formula, space group, theory, result
La₂CoPt intermetallic, "Amm2, #38", DFT-r2SCAN, 5d orbital population per Pt atom (occupied states) 8.9; centroid of the occupied Pt 5d PDOS (E_F = 0) -3.49 eV
RbAg₂PSeS₃, "Cm, #8", DFT-r2SCAN, m_h* (4° from a*) 0.55 m_e; m_h* (∥ b) 0.62 m_e; hole effective mass at 4 degrees from the crystallographic c direction 0.75 m_e
BaPt₂ZnAl intermetallic, "I4̄m2, #119", DFT-r2SCAN, DOS at E_F with SOC 0.41 per eV per atom
cerium bismuth oxide (Ce₃BiO₄), "P4/mmm, #123", r2SCAN+U, theoretical electronic band gap 0.0 eV
RuPd₃Pt₁₂ intermetallic, "P4/mmm, #123", DFT-r2SCAN, net magnetization 0.26 T; DOS spin polarization at E_F -10 %
potassium gallium arsenide (K₃Ga₂As₂), "Immm, #71", r2SCAN+rVV10, free-carrier plasma energy without interband screening 1.63 eV; lowest unscreened intraband plasma energy over electric-field directions 0.29 eV; lowest-energy plasmon 0.70 eV; interband absorption edge 1.88 eV; transparency bandwidth above the plasmon resonance 1.18 eV; absorptance averaged over the solar spectrum in the opaque limit 73 %
C₁₂H₂₃PSe, "P1̄, #2", r2SCAN+rVV10, electron DOS mass m_de 4.0 m_e; N_c at room temperature 2e+20 cm^-3; energy separation between the two lowest conduction bands 0.02 eV; hole effective mass 6.5 m_e; hole DOS mass m_dh 7.8 m_e; effective density of states in the valence band at room temperature 5.4e+20 cm^-3
lanthanum rhodium silicide (La₃Rh₂Si₃), "Cmcm, #63", DFT-r2SCAN, NN Rh–Si separation 2.38 Å; NN La–Si separation 2.97 Å
Mn3Sn(PO4)6, P1, r2SCAN+U shifted to the HSE06 gap, theoretical offset of the absorption onset above the band gap 0.02 eV; threshold energy for direct absorption of 10 per micrometer 0.84 eV; direct absorption coefficient at 589 nm 7.8 per μm; ideal solar cell efficiency for a 0.5 μm thick absorber with direct absorption only 24.7 %
potassium lithium chromium oxide (K₈Li₃Cr₄O₁₆), "P1, #1", r2SCAN+U, NN Cr–O separation 1.64 Å; NN Li–O separation 1.86 Å; NN K–O separation 2.58 Å
CaVSi₂O₇, "C2, #5", r2SCAN+U, mean Bader atomic volume of calcium 11.5 Å³; mean Bader atomic volume of vanadium 7.0 Å³; mean Bader atomic volume of silicon 2.8 Å³; mean Bader atomic volume of oxygen 14.2 Å³
Ba₂SeO₅, "I4mm, #107", DFT-r2SCAN, energy offset between the first and second valence bands 0.67 eV
C10H14B2CdCl4N2O4, P-1, r2SCAN+rVV10, 2p orbital population per N atom (occupied states) 3.5; mean energy of the filled nitrogen 2p states measured from the valence band edge -6.94 eV; 1s orbital population per H atom (occupied states) 0.6; mean energy of the filled hydrogen 1s states measured from the valence band edge -6.43 eV; 4d orbital population per Cd atom (occupied states) 10; mean energy of the filled cadmium 4d states measured from the valence band edge -6.27 eV
La6Sn2BiSe3, C2/m, r2SCAN+rVV10, DOS at E_F with SOC 0.27 per eV per atom
LaCoRh2Ga4, R-3m, DFT-r2SCAN, 5d-projected local density of states at the Fermi level per eV per lanthanum atom 0.67; 4f-projected local density of states at the Fermi level per eV per lanthanum atom 0.078; 3d-projected local density of states at the Fermi level per eV per cobalt atom 0.72; 4d-projected local density of states at the Fermi level per eV per rhodium atom 0.40; 4s-projected local density of states at the Fermi level per eV per gallium atom 0.019; 4p-projected local density of states at the Fermi level per eV per gallium atom 0.23
lanthanum tantalum iridium germanide (La₂TaIr₄Ge₃), "P4̄m2, #115", DFT-r2SCAN, DOS at E_F with SOC 0.59 per eV per atom